Q: What does HSE06 give for rhombohedral AmSb in No. 166?
A: The density of states within about 0.4 eV of the Fermi level is 0.783 states/eV per atom and the largest spin moment on one atom is 6.425 μB.

Task: estimate the optB86b-vdW result for NbIrCu4 in F-43m.
Answer: density of states within about 0.4 eV of the Fermi level 0.348 states/eV per atom

Q: What does r²SCAN+rVV10 give for V_Zr^0 in hexagonal ZrNi3Ge2 in No. 194 (36-atom simulation cell)?
A: The density of states within about 0.4 eV of the Fermi level is 0.583 states/eV per atom.

Task: estimate the GAM result for Na_Rh in CsCl-type RhIn (1-in-16 replacement).
Answer: density of states within about 0.4 eV of the Fermi level 0.494 states/eV per atom

Q: What does MS0 give for Fe_Ca^0 in hexagonal Ca6FeN5 in No. 193 (24-atom simulation cell) (remark: doubtful: the cells may differ in a second way, such as a distortion that only some of them made, so their differences needn't come from the stated change)?
A: The density of states within about 0.4 eV of the Fermi level is 0.103 states/eV per atom.

Task: estimate the HSE06 result for Ni_Zn^0 in cubic Ni6Zn2C in No. 225 (36-atom simulation cell).
Answer: density of states within about 0.4 eV of the Fermi level 0.237 states/eV per atom, spin polarisation near the Fermi level -29.13 %, net spin moment of the cell 2.07 μB and largest spin moment on one atom 1.301 μB

Q: What does r2SCAN give for V_Co^0 (6-fold site) in tetragonal Co5NiS8 in No. 119 (28-atom simulation cell)?
A: The density of states within about 0.4 eV of the Fermi level is 0.573 states/eV per atom.

Q: What does TPSS give for MgRuIrSn in F-43m?
A: The density of states within about 0.4 eV of the Fermi level is 0.442 states/eV per atom.

Q: What does r2SCAN give for WTi3Mo2C6 in C2/m?
A: The density of states within about 0.4 eV of the Fermi level is 0.315 states/eV per atom.

Q: What does LDA give for P_C in tetragonal Ti2VCN2 in No. 107 (1-in-5 replacement)?
A: The density of states within about 0.4 eV of the Fermi level is 0.519 states/eV per atom.

Q: What does r²SCAN+SOC give for Te substituting for As in CdSnGePAs in P1 (1 in 7)?
A: The density of states within about 0.4 eV of the Fermi level is 0.135 states/eV per atom.

Q: What does PBEsol give for tetragonal V3B2 in No. 127?
A: The density of states within about 0.4 eV of the Fermi level is 0.397 states/eV per atom.

Q: What does HSEsol give for a neutral P vacancy (site 2 of 2) in Sc8P3S4 in C2/m (30-atom cell)?
A: The density of states within about 0.4 eV of the Fermi level is 0.362 states/eV per atom.

Q: What does SG4 give for O_i^0 in cubic Cs2PbPdCl6 in No. 225 (40-atom simulation cell)?
A: The density of states within about 0.4 eV of the Fermi level is 0.345 states/eV per atom.

Task: estimate the PBEsol result for orthorhombic Ti3MoAl2 in No. 65.
Answer: density of states within about 0.4 eV of the Fermi level 0.626 states/eV per atom

Task: estimate the HSE06+D3(BJ) result for Vac_S^0 (site 5 of 8) in trigonal Ta2WVS8 in No. 156 (36-atom simulation cell) (remark: doubtful: the cells may be in different spin or electronic states, so their differences needn't come from the stated change).
Answer: density of states within about 0.4 eV of the Fermi level 0.157 states/eV per atom, spin polarisation near the Fermi level -50.53 %, net spin moment of the cell 6.245 μB and largest spin moment on one atom 0.477 μB

Task: estimate the r²SCAN+D3(BJ)-ATM result for V_In^0 in tetragonal Ti3Cu4In in No. 123 (32-atom simulation cell).
Answer: density of states within about 0.4 eV of the Fermi level 0.714 states/eV per atom, spin polarisation near the Fermi level 13.97 %, net spin moment of the cell 9.369 μB and largest spin moment on one atom 0.978 μB

Task: estimate the HSE06 result for RuNiSi in P3m1.
Answer: density of states within about 0.4 eV of the Fermi level 0.400 states/eV per atom

Task: estimate the r2SCAN result for orthorhombic Sr2GdO4 in No. 55.
Answer: density of states within about 0.4 eV of the Fermi level 0.373 states/eV per atom, spin polarisation near the Fermi level 94.04 % and largest spin moment on one atom 6.766 μB

Task: estimate the HSE12s result for In_Pb in hexagonal Ca5Pb3 in No. 193 (1-in-12 replacement).
Answer: density of states within about 0.4 eV of the Fermi level 0.475 states/eV per atom

Task: estimate the PBEsol result for Fe substituting for V in lacunar spinel V4GaSe8 in F-43m (25% Fe).
Answer: density of states within about 0.4 eV of the Fermi level 0.473 states/eV per atom, spin polarisation near the Fermi level -16.21 %, net spin moment of the cell 3.507 μB and largest spin moment on one atom 1.082 μB

Task: estimate the AM05 result for a neutral Ag vacancy (next to 8 Ag and 6 Ti) in Ti3Ag4 in I4/mmm (35-atom cell).
Answer: density of states within about 0.4 eV of the Fermi level 0.742 states/eV per atom, spin polarisation near the Fermi level 6.55 %, net spin moment of the cell 3.125 μB and largest spin moment on one atom 0.610 μB

Task: estimate the OFR2 result for monoclinic In8Si3GeO4 in No. 5 (remark: doubtful: the average over energy may be far from the value at the Fermi level itself, and can even change the other way).
Answer: density of states within about 0.4 eV of the Fermi level 0.141 states/eV per atom

Task: estimate the WC result for Vac_O^0 (next to 1 V and 2 W) in orthorhombic W2TiVO8 in No. 25 (24-atom simulation cell).
Answer: density of states within about 0.4 eV of the Fermi level 0.495 states/eV per atom, spin polarisation near the Fermi level 27.46 %, net spin moment of the cell 4.951 μB and largest spin moment on one atom 1.513 μB